Computed values

Q: What does PET-OMat-S (machine-learned potential) give for In4B2As3Sb3 (space group P3m1, #156) (on the lattice of Ga4B2As3Sb3)?
A: The lowest optical-branch frequency at the BZ center (negative for an imaginary mode) is -34.32 1/cm.

Q: What does HSE06+BSE give for SrHgF4 (space group P4/mmm)?
A: The EB of the lowest-lying direct exciton is 1.398 eV and the index of refraction n at a wavelength of 589 nm accounting for electron-hole attraction is 1.711.

Task: estimate the SCAN+rVV10 result for WRu3AlGa (space group I4/mmm, #139) (remark: doubtful: it includes the strain energy of another functional's geometry).
Answer: heat of formation -0.46 eV atom⁻¹

Q: What does HSE06 give for WPt4Pd (space group Pmmm, #47)?
A: The calculated bandgap is 0.00 eV.

Task: estimate the PBEsol result for Sc4Zr3TiIn4 (space group C2/m, #12).
Answer: ScZrIn–ScTiIn mixing energy (P63/mmc endmembers as reference) 2.591 meV/atom, Poisson's ratio from the Hill-averaged bulk and shear moduli 0.280, longitudinal wave speed cL in a polycrystal 4.896 km s⁻¹, transverse acoustic velocity vT in polycrystalline form 2.708 km s⁻¹ and θD from the mean sound velocity 323.6 K

Task: estimate the PBEsol result for Cu3Au-type HfPt3.
Answer: heat of formation -1.09 eV atom⁻¹
In experiments on HfPt3 (P63/mmc), the formation enthalpy is -513 kJ/mol (298 K).

Q: What does r2SCAN give for post-perovskite magnesium metagermanate (space group Cmcm, #63) (+2.25% uniaxial strain along [010], other dimensions held)?
A: The strain energy per atom is 5.036 meV/atom and the tension-positive uniaxial stress is 7.769 GPa.

Task: estimate the SOGGA result for In3AlAs3Sb (space group Pm, #6).
Answer: cell volume per atom 28.1 A^3/atom

Task: estimate the r2SCAN result for c-boron nitride (-1% uniaxial strain along [111]).
Answer: a-axis length 3.603 Å, mass density 3.524 g/cm3, avg. NN distance rNN 1.550 Å, minimum distance from N to its nearest neighbors 1.550 Å, maximum first-shell bond length around nitrogen 1.564 Å and strain averaged over the two transverse directions 0.076 %
Measurements on unstrained BN (cubic (c-BN), F-43m) find a density of 3.49 g/cm³. Measurements on unstrained BN (cubic, F-43m) find a = 3.62 Å.

Q: What does PBEsol give for cubic perovskite CaNbO3 (space group Pm-3m, #221)?
A: The mass density is 4.760 g/cm3, the avg. NN distance rNN is 2.156 Å, the a-axis length is 3.982 Å and the mean Ca-site bond distance (CN = 12) is 2.816 Å.

Task: estimate the MN12-SX result for Ca2MgSe3 (space group P-3m1) (on the lattice of Ca2MgS3).
Answer: calculated bandgap 3.01 eV

Task: estimate the r2SCAN+D3(BJ)-ATM result for NaAuF6 (space group R-3, #148).
Answer: directionally averaged hole effective mass (harmonic mean) 3.698 m0